Simulation summary

According to DFT-r2SCAN, tetragonal CoGaMnNi (P4/nmm) has a mean atomic volume of 12 Å³/atom.

At the HSEsol level, orthorhombic O₅Sc₂Si (Pnnm) shows a mean atomic volume of 13 Å³/atom.

At the r2SCAN+rVV10 level, orthorhombic ordered InSb₀.₅As₀.₅ (P2₁2₁2₁) shows a mean atomic volume of 31 Å³/atom.

At the r2SCAN+rVV10 level, BaMg2Ir2 (P4/nmm) shows a mean atomic volume of 21 Å³/atom.

According to r2SCAN+rVV10, orthorhombic Rb₃Se₄Ta (Pmn2₁) has a mean atomic volume of 37 Å³/atom.

According to DFT-r2SCAN, Ti5Ru4 (P-3m1) has a mean atomic volume of 15 Å³/atom.

At the DFT-r2SCAN level, BaZr12C9O6 (P4/mmm) shows a mean atomic volume of 14 Å³/atom.

At the r2SCAN+D4 level, Lu6Y4Te15 (C2/m) shows a mean atomic volume of 34 Å³/atom.

According to DFT-r2SCAN, cubic ordered CsBa₀.₅Ca₀.₅H₃ (Fm3̄m) has a mean atomic volume of 23 Å³/atom.

At the r2SCANh level, tetragonal AgSe₄TlZn₂ (I4̄2m) shows a mean atomic volume of 26 Å³/atom.

According to DFT-r2SCAN, rhombohedral Pd₄Sb₇Si (R3) has a mean atomic volume of 22 Å³/atom.

At the DFT-r2SCAN level, monoclinic Bi₄O₁₁V₂ (P2₁/c) shows a mean atomic volume of 14 Å³/atom.

According to r2SCAN+rVV10, orthorhombic Al₁₂Cd₄PbS₂₁ (Fmm2) has a mean atomic volume of 23 Å³/atom.

According to DFT-r2SCAN, triclinic BaF₆Mo (P1̄) has a mean atomic volume of 15 Å³/atom.

At the DFT-r2SCAN level, trigonal Al₄C₉Nb₂Si₂Ti₂ (P3̄m1) shows a mean atomic volume of 11 Å³/atom.

According to r2SCAN+rVV10, Mg4As2O (I4/mmm) has a mean atomic volume of 16 Å³/atom.